Calculated properties

With SCAN, we obtain for Sb incorporated on the S sublattice in Ba2SH2 in P-3m1, trigonal (1 out of 6) a cell spin magnetic moment of 1 μ_B and a largest local spin magnetic moment μ_spin of 0.291 μ_B. Calculations on a neutral I vacancy (site 2 of 2) in Rb4AuI2Cl in P2/m (32-atom cell) with MS-B86bl yield a cell spin magnetic moment of 1.002 μ_B and a largest local spin magnetic moment μ_spin of 0.008 μ_B. With PBEsol, we obtain for a neutral P-site vacancy (next to 1 Al and 3 In) in In5Al3P3As5 in Pm, monoclinic (32 atoms/cell) (remark: doubtful) a cell spin magnetic moment of 0.180 μ_B and a largest local spin magnetic moment μ_spin of 0.017 μ_B. Calculations on Cd substituting for Y in YAlO3 in Pnma (1 in 8) with PBEsol (remark: doubtful: the moment doesn't fit the electron count, so bands are partly filled on this k-mesh) yield a cell spin magnetic moment of 0.873 μ_B and a largest local spin magnetic moment μ_spin of 0.091 μ_B. With HSE06, we obtain for a neutral Si vacancy (site 5 of 6) in GeSi5 in R3 (48-atom cell) (remark: doubtful) a cell spin magnetic moment of 0.249 μ_B and a largest local spin magnetic moment μ_spin of 0.023 μ_B. Calculations on F substituting for O (next to 1 Ge and 2 Ti) in TiGeO4 in Pmmm (1 in 24) with PBEsol (remark: doubtful: the moment doesn't fit the electron count, so bands are partly filled on this k-mesh) yield a cell spin magnetic moment of 0.827 μ_B and a largest local spin magnetic moment μ_spin of 0.239 μ_B. With r²SCAN+rVV10, we obtain for a neutral Al vacancy in InAlS2 in Pnma (32-atom cell) a cell spin magnetic moment of 1 μ_B and a largest local spin magnetic moment μ_spin of 0.116 μ_B. With vdW-DF-C09, we obtain for Au substituting for Ge (site 2 of 3) in CaGeO3 wollastonite in P-1 (1 in 6) a cell spin magnetic moment of 1 μ_B and a largest local spin magnetic moment μ_spin of 0.431 μ_B. Calculations on Sb incorporated on the S sublattice (site 5 of 6) in anorpiment (arsenious sulfide) in P-1, triclinic (1 out of 24) with rVV10 yield a cell spin magnetic moment of 1 μ_B and a largest local spin magnetic moment μ_spin of 0.344 μ_B. With LDA, we obtain for a neutral Br-site vacancy in HgC4N2H4Br2 in C2/m, monoclinic (26 atoms/cell) a cell spin magnetic moment of 0.990 μ_B and a largest local spin magnetic moment μ_spin of 0.574 μ_B. Calculations on Te incorporated on the Br sublattice (5-fold site) in K2NiBr5 in I4mm, tetragonal (1 out of 20) with HLE17 yield a cell spin magnetic moment of 3 μ_B and a largest local spin magnetic moment μ_spin of 1.013 μ_B. With PBEsol, we obtain for Co incorporated on the Nb sublattice in fergusonite yttrium orthoniobate in C2/c, monoclinic (1 out of 4) a cell spin magnetic moment of 4 μ_B and a largest local spin magnetic moment μ_spin of 2.281 μ_B. Calculations on In substituting for Ru (site 1 of 2) in Ba4Ru3O10 in Cmce (1 in 6) with HSEsol yield a cell spin magnetic moment of 9 μ_B and a largest local spin magnetic moment μ_spin of 1.540 μ_B. Calculations on a neutral Fe-on-Al antisite in Y2Fe3Al in R-3m (24-atom cell) with PBEsol (remark: doubtful) yield a cell spin magnetic moment of 17.47 μ_B. With PBEsol, we obtain for neutral interstitial As in iron(III) arsenate in C2, monoclinic (24 atoms/cell) (remark: doubtful: the moment doesn't fit the electron count, so bands are partly filled on this k-mesh) a cell spin magnetic moment of 0.794 μ_B and a largest local spin magnetic moment μ_spin of 3.589 μ_B. Calculations on Cd substituting for In (site 2 of 6) in In6Se5S in P3m1 (1 in 18) with LDA (remark: doubtful) yield a cell spin magnetic moment of 0.238 μ_B and a largest local spin magnetic moment μ_spin of 0.025 μ_B.